Calculated properties

Q: What does BEEF-vdW give for Rh₅MgAl₄ (P4/mmm)?
A: The D(E) averaged from about 0.2 eV below to about 0.2 eV above EF is 0.185 states/eV per atom.

Q: What does HSE06 give for PbZnS₂ (I4̄2d)?
A: The theoretical min. direct gap is 2.298 eV and the directionally averaged hole effective mass (harmonic mean) is 0.753 mₑ.

Q: What does PBEsol give for FePtP₆ (C2/m)?
A: The E_form is -0.61 eV per atom.

Q: What does PBEsol give for CoAu₂Pd (P4/mmm)?
A: The lowest optical phonon frequency at Γ (imaginary shown as negative) is 79.40 1/cm.

Q: What does PBEsol give for KInAs (C2/m) (keeping the RbInAs lattice)?
A: The Debye temperature from elastic constants is 176.6 K.

Task: estimate the r2SCAN result for NaPbMnH₆ (F4̄3m).
Answer: E_form 0.05 eV per atom

Q: What does HSE06 give for NbRuCoIr (F4̄3m)?
A: The D(E) averaged from about 0.2 eV below to about 0.2 eV above EF is 0.614 states/eV per atom, the spin polarization P close to the Fermi level is 11.25 % and the largest local spin magnetic moment μ_spin is 1.916 μ_B.

Q: What does HSE06 give for U₂PdC₂ (I4/mmm)?
A: The D(E) averaged from about 0.2 eV below to about 0.2 eV above EF is 0.303 states/eV per atom, the spin polarization P close to the Fermi level is 73.20 % and the largest local spin magnetic moment μ_spin is 1.597 μ_B.

Task: estimate the PBEsol result for Be₂HgSe₃ (Cc).
Answer: volume per atom 20.2 Å^3/atom

Q: What does r2SCAN give for Fe7Mn3 (P3m1)?
A: The E_form is 0.60 eV per atom.

Q: What does HSE06 give for Pt₅Co₂Sn (I4/mmm) (keeping the Ni₅Co₂Sn lattice)?
A: The theoretical VBM–CBM gap is 0.00 eV.

Q: What does PBE0 give for Al₃In₃Se₂S₄ (P1)?
A: The theoretical min. direct gap is 1.735 eV.

Task: estimate the MVS result for HfTaTeSSe2 (Pm) (+2.4% biaxial strain in the (001) plane).
Answer: D(E) averaged from about 0.4 eV below to about 0.4 eV above EF 0.456 states/eV per atom

Q: What does MACE-MPA-0+D3(BJ) (machine-learned potential) give for CdBi₂S₄ (R3̄m) (uniaxial strain ∥ [11̄00]: +1.5%)?
A: The volume per atom is 24.3 Å^3/atom.

Q: What does PBEsol+D3(BJ) give for CS₂ (Pnma) (under 1 GPa pressure)?
A: The theoretical VBM–CBM gap is 2.08 eV.

Task: estimate the GAM result for HfRuGa₂ (Cmcm) (keeping the HfCoGa₂ lattice).
Answer: D(E) averaged from about 0.2 eV below to about 0.2 eV above EF 0.720 states/eV per atom